[r²SCAN] CaCrO4 (Cmcm): hole mass (along a) = 2.1 m_e, hole mass (along b) = 3.9 m_e, hole mass (along c) = 7.6 m_e
[r²SCAN] barium lanthanum iridium oxide (Ba₄LaIr₃O₁₂) (C2/m): hole mass (along a) = 2.3 m_e, hole mass (along b) = 2.7 m_e, hole mass (normal to the ab plane) = 29 m_e
[r2SCAN+U] manganese gallium molybdenum oxide (MnGaMoO₆) (P4₂nm): hole mass (in the ab plane) = 4.6 m_e, hole mass (along c) = 0.62 m_e
[r2SCAN+rVV10] indium aluminum sulfide (InAlS₂) (C2/c): hole mass (at 6° from c) = 0.21 m_e, hole mass (along b) = 0.76 m_e, hole mass (at 6° from the normal to the bc plane) = 0.93 m_e
[r2SCAN+U] CoO₂₄P₆Ti₄ (R3̄): hole mass (in the ab plane) = 1.5 m_e, hole mass (along c) = 18 m_e
[r²SCAN] sodium terbium erbium sulfide (Na₃TbEr₂S₆) (C2/m): hole mass (along a) = 0.74 m_e, hole mass (along b) = 0.74 m_e, hole mass (normal to the ab plane) = 3.0 m_e
[r2SCAN+rVV10] lithium scandium bromide (LiScBr₄) (P2/m): hole mass (along b) = 0.72 m_e, hole mass (along c) = 1.9 m_e, hole mass (along a) = 8.0 m_e
[r2SCAN+rVV10] NaTl2InBr4 (P2/m): hole mass (at 12° from the normal to the bc plane) = 0.31 m_e, hole mass (along b) = 0.35 m_e, hole mass (at 12° from c) = 0.36 m_e